{"formula": "wurtzite AlN", "sg": "P63mc", "case": "Ru on Al's site, charge -2, spin 3/2, about C3v symmetry, nucleus: Al with 4 N at 1.81 to 1.92 Å, 3.1 Å from the atom with the most spin, mean of 6 alike", "xc": "r2SCAN on HSE06 geometries", "remark": "the isotropic part lacks core polarization", "isotropic ²⁷Al hyperfine coupling a [MHz]": -0.86, "axial ²⁷Al hyperfine coupling b (A∥ = a + 2b) [MHz]": 0.55}
{"formula": "α-aluminium oxide", "sg": "No. 167", "case": "defect pair of a Si atom occupying an Al lattice site and a Si atom occupying an Al lattice site, charge -1, spin 1/2, about C3 symmetry, nucleus: Al with 6 O at 1.89 to 1.97 Å, 2.85 Å from the atom with the most spin", "xc": "DD-PBE0 on HSE06 geometries", "remark": "this charge is never the stable one; the isotropic part lacks core polarization", "isotropic ²⁷Al hyperfine coupling a [MHz]": -4.54, "axial ²⁷Al hyperfine coupling b (A∥ = a + 2b) [MHz]": 3.97}